Calculated properties

formula, space group, functional, result
La12ScIn3, P4/mmm, r2SCAN meta-GGA, nearest neighbours (La–In) 3.57 Å; nearest neighbours (La–La) 3.59 Å; nearest neighbours (La–Sc) 3.61 Å
YCu11Si, No. 12, r2SCAN meta-GGA, nearest neighbours (Cu–Cu) 2.36 Å; nearest neighbours (Cu–Si) 2.36 Å; nearest neighbours (Y–Cu) 2.99 Å
Ra2Si5N8, No. 31, r2SCAN meta-GGA, nearest neighbours (Si–N) 1.67 Å; nearest neighbours (Ra–N) 2.76 Å
C13H12Br2N2OZn, No. 2, r²SCAN+rVV10, nearest neighbours (H–C) 1.08 Å; nearest neighbours (N–C) 1.30 Å; nearest neighbours (N–O) 1.30 Å; nearest neighbours (C–C) 1.39 Å; nearest neighbours (Zn–O) 2.00 Å; nearest neighbours (Zn–Br) 2.32 Å
Sc3PdO, No. 140, r2SCAN meta-GGA, nearest neighbours (Sc–O) 2.21 Å; nearest neighbours (Sc–Pd) 2.75 Å
Ba3CdIrO6, No. 167, r2SCAN meta-GGA, nearest neighbours (Ir–O) 2.04 Å; nearest neighbours (Cd–O) 2.36 Å; nearest neighbours (Ba–O) 2.69 Å
MgMn4Si8O22, No. 1, r²SCAN+U, nearest neighbours (Si–O) 1.59 Å; nearest neighbours (Mn–O) 1.83 Å; nearest neighbours (Mg–O) 1.99 Å
CaGa2Sb2, P63/mmc, r²SCAN+rVV10, nearest neighbours (Ga–Ga) 2.44 Å; nearest neighbours (Ga–Sb) 2.69 Å; nearest neighbours (Ca–Sb) 3.21 Å
LaCrSnO6, P-31c, r²SCAN+U, nearest neighbours (Cr–O) 1.87 Å; nearest neighbours (Sn–O) 2.05 Å; nearest neighbours (La–O) 2.46 Å
Cs3Pu3SbSe8, No. 166, r²SCAN+rVV10, nearest neighbours (Sb–Se) 2.88 Å; nearest neighbours (Pu–Se) 2.89 Å; nearest neighbours (Cs–Se) 3.58 Å
TaNbMo2, P4/mmm, r2SCAN meta-GGA, nearest neighbours (Nb–Mo) 2.79 Å; nearest neighbours (Ta–Mo) 2.79 Å
Sr2AuZn4Ge3, No. 115, r2SCAN meta-GGA, nearest neighbours (Zn–Ge) 2.50 Å; nearest neighbours (Au–Zn) 2.60 Å; nearest neighbours (Sr–Ge) 3.30 Å
Ir2TiGe, No. 139, r2SCAN meta-GGA, nearest neighbours (Ir–Ge) 2.70 Å; nearest neighbours (Ir–Ti) 2.70 Å
PdPt5Se12, C2/m, r²SCAN+rVV10, nearest neighbours (Pd–Se) 2.51 Å; nearest neighbours (Pt–Se) 2.51 Å
Rb4DyHo3Se8, No. 166, r²SCAN+rVV10, nearest neighbours (Ho–Se) 2.86 Å; nearest neighbours (Dy–Se) 2.87 Å; nearest neighbours (Rb–Se) 3.39 Å
TlY(AsO4)2, No. 119, r2SCAN meta-GGA, nearest neighbours (As–O) 1.69 Å; nearest neighbours (Y–O) 2.30 Å; nearest neighbours (Tl–O) 2.32 Å
Ag6Au2Zn, C2/m, r2SCAN meta-GGA, nearest neighbours (Au–Zn) 2.63 Å; nearest neighbours (Ag–Ag) 2.77 Å; nearest neighbours (Ag–Zn) 2.79 Å
Cs3Pm2TmTe6, C2/m, r²SCAN+rVV10, nearest neighbours (Tm–Te) 3.07 Å; nearest neighbours (Pm–Te) 3.16 Å; nearest neighbours (Cs–Te) 3.76 Å
TiIr4Zn3, I4/mmm, r2SCAN meta-GGA, nearest neighbours (Ir–Zn) 2.59 Å; nearest neighbours (Ti–Ir) 2.63 Å
Ra3Fe2CmO9, No. 164, r²SCAN+U, nearest neighbours (Fe–O) 2.00 Å; nearest neighbours (Cm–O) 2.12 Å; nearest neighbours (Ra–O) 2.89 Å
ordered YIn2.5Ga0.5, No. 55, r2SCAN meta-GGA, nearest neighbours (Y–Ga) 3.14 Å; nearest neighbours (In–In) 3.19 Å
CaScAgSn, No. 216, r2SCAN meta-GGA, nearest neighbours (Ca–Ag) 3.13 Å; nearest neighbours (Ca–Sn) 3.13 Å; nearest neighbours (Sc–Ag) 3.13 Å
IrBiSb, No. 14, r2SCAN meta-GGA, nearest neighbours (Ir–Sb) 2.58 Å; nearest neighbours (Ir–Bi) 2.80 Å
BiMnIn2Se6, No. 15, r²SCAN+rVV10, nearest neighbours (Mn–Se) 2.52 Å; nearest neighbours (In–Se) 2.58 Å; nearest neighbours (Bi–Se) 2.86 Å
TiO, No. 6, r²SCAN+U, nearest neighbours (Ti–O) 1.91 Å
PrYbSe3, No. 63, r²SCAN+rVV10, nearest neighbours (Yb–Se) 2.73 Å; nearest neighbours (Pr–Se) 2.94 Å
RbCuCdO2, P2/c, r2SCAN meta-GGA, nearest neighbours (Cu–O) 1.82 Å; nearest neighbours (Cd–O) 2.27 Å; nearest neighbours (Rb–O) 2.94 Å
CeBr8, No. 15, r²SCAN+rVV10, nearest neighbours (Br–Br) 2.54 Å; nearest neighbours (Ce–Br) 2.65 Å
BiSn4Te5, No. 87, r²SCAN+rVV10, nearest neighbours (Sn–Te) 3.16 Å; nearest neighbours (Bi–Te) 3.18 Å
Fe2Pd9Au, No. 123, r2SCAN meta-GGA, nearest neighbours (Fe–Pd) 2.66 Å; nearest neighbours (Pd–Pd) 2.71 Å; nearest neighbours (Pd–Au) 2.76 Å
Mn2Pd3Pt2, No. 12, r2SCAN meta-GGA, nearest neighbours (Mn–Pd) 2.72 Å; nearest neighbours (Pt–Pt) 2.72 Å; nearest neighbours (Pd–Pt) 2.75 Å
Sr3U4N9, No. 146, r2SCAN meta-GGA, nearest neighbours (U–N) 2.15 Å; nearest neighbours (Sr–N) 2.69 Å